With ωB97X-D3(BJ), we obtain for the transition state of the gas-phase abstraction Cu(iPr-amd) + OH → Cu(CH3CH(CH2)NC(CH3)NCH(CH3)CH3) + H2O (doublet path; iPr-amd: N,N'-diisopropylacetamidinate) a magnitude of the imaginary frequency of 2226 cm-1, a Cu-O distance (additional bond between the two reactants) of 1.92 Å, a Cu-O Mayer bond order (additional bond between the two reactants) of 0.56, a total Hirshfeld charge on the first reactant's atoms of 0.20 e and a net spin population on the first reactant's atoms of 0.93.
With ωB97X-D3(BJ), we obtain for the transition state of the gas-phase addition RuO4 + CH3OH → RuO2(OHCH2O)(OH) (singlet path) (remark: spin-contaminated) a magnitude of the imaginary frequency of 1224 cm-1, a total Hirshfeld charge on the first reactant's atoms of -0.23 e and a magnitude of the net spin population on the first reactant's atoms of 0.47.
With ωB97X-D3(BJ), we obtain for the first-order saddle point along the gas-phase abstraction path from IrCl3 + CH3 to IrCl2 + CH3Cl (quartet path) a magnitude of the imaginary frequency of 459 cm-1, a Ir-C distance (additional bond between the two reactants) of 2.10 Å, a Ir-C Mayer bond order (additional bond between the two reactants) of 0.58, a Ir-H distance (additional bond between the two reactants) of 1.88 Å, a Ir-H Mayer bond order (additional bond between the two reactants) of 0.25 and a total Hirshfeld charge on the first reactant's atoms of -0.23 e.
With ωB97X-D3(BJ), we obtain for the transition state of the gas-phase silylation Pt(CH3)2(cod) + SiH4 → Pt(SiH3)(CH3)(cod) + CH4 (singlet path, step 2 of 2; cod: 1,5-cyclooctadiene) a magnitude of the imaginary frequency of 938 cm-1, a Pt-H distance (additional bond between the two reactants) of 1.60 Å, a Pt-H Mayer bond order (additional bond between the two reactants) of 0.58, a C-Si distance (shorter additional bond between the two reactants) of 2.81 Å, a C-Si Mayer bond order (shorter additional bond between the two reactants) of 0.13 and a C-Si distance (longer additional bond between the two reactants) of 3.01 Å.
With ωB97X-D3(BJ), we obtain for the transition state of the gas-phase addition Ta((CH3)3CN)(N(CH3)2)3 + SiH4 → TaH(SiH3NC(CH3)3)(N(CH3)2)3 (singlet path) a magnitude of the imaginary frequency of 168 cm-1, a Ta-Si distance (additional bond between the two reactants) of 2.90 Å, a Ta-Si Mayer bond order (additional bond between the two reactants) of 0.30 and a total Hirshfeld charge on the first reactant's atoms of 0.22 e.
Calculations on the transition state for formation of MoO2(SiH3)Br and SiH3Br from MoO2Br2 and Si2H6 by homogeneous vapor-phase silylation (singlet path) with ωB97X-D3(BJ) yield a magnitude of the imaginary frequency of 152 cm-1 and a total Hirshfeld charge on the first reactant's atoms of -0.21 e.
With ωB97X-D3(BJ), we obtain for the transition state of the gas-phase reaction Si(CH3)3(N(CH3)2) + Si(OH)(CH3)(OSiH3)2 → Si(CH3)(OSiH3)2(OSi(CH3)3) + HN(CH3)2 (singlet path; second reactant: a molecular model of a silanol beside a methyl; surface modeled: a low-k organosilicate) a magnitude of the imaginary frequency of 107 cm-1 and a total Hirshfeld charge on the first reactant's atoms of 0.37 e.
With ωB97X-D3(BJ), we obtain for the transition state of the gas-phase ligand exchange Ni(acac)2 + BH3 → NiH(acac) + BH2OC(CH3)(CHC(CH3)(O)) (triplet path, step 2 of 2; acac: acetylacetonate) a magnitude of the imaginary frequency of 469 cm-1, a Ni-B distance (additional bond between the two reactants) of 2.43 Å, a Ni-B Mayer bond order (additional bond between the two reactants) of 0.22, a total Hirshfeld charge on the first reactant's atoms of 0.14 e and a net spin population on the first reactant's atoms of 1.83.
With ωB97X-D3(BJ), we obtain for the transition state of the gas-phase reaction Hf(CH3O)3Cp + Si(OH)(NH2)3 → Hf(OSi(NH2)3)(CH3O)3 + CpH (singlet path; second reactant: a molecular model of a silanol on nitride; surface modeled: silicon nitride) (remark: another of the model's groups binds in the highest saddle, which may lie too low) a magnitude of the imaginary frequency of 1280 cm-1, a Hf-N distance (additional bond between the two reactants) of 2.45 Å, a Hf-N Mayer bond order (additional bond between the two reactants) of 0.35 and a total Hirshfeld charge on the first reactant's atoms of -0.11 e.
With ωB97X-D3(BJ), we obtain for the transition state of the gas-phase reaction HfCl4 + Si(OH)(OSiH3)3 → Hf(OH)Cl3 + SiCl(OSiH3)3 (singlet path; second reactant: a molecular model of a lone silanol; surface modeled: silica) (remark: another of the model's groups binds in the highest saddle, which may lie too low) a magnitude of the imaginary frequency of 280 cm-1, a Hf-O distance (additional bond between the two reactants) of 2.25 Å, a Hf-O Mayer bond order (additional bond between the two reactants) of 0.38 and a total Hirshfeld charge on the first reactant's atoms of 0.00 e.
Calculations on the activated complex in the gas-phase reaction between WF6 and SiCl(OSiH3)3 yielding WClF5 and SiF(OSiH3)3 (singlet path; second reactant: a molecular model of a chloride; surface modeled: silica) with ωB97X-D3(BJ) yield a magnitude of the imaginary frequency of 107 cm-1 and a total Hirshfeld charge on the first reactant's atoms of -0.01 e.
With ωB97X-D3(BJ), we obtain for the transition state for formation of W(SiHCl2)F5 and HF from WF6 and SiH2Cl2 by homogeneous vapor-phase silylation (singlet path) a magnitude of the imaginary frequency of 1212 cm-1, a W-H distance (additional bond between the two reactants) of 1.91 Å, a W-H Mayer bond order (additional bond between the two reactants) of 0.27, a F-Si distance (additional bond between the two reactants) of 1.84 Å, a F-Si Mayer bond order (additional bond between the two reactants) of 0.56 and a total Hirshfeld charge on the first reactant's atoms of -0.08 e.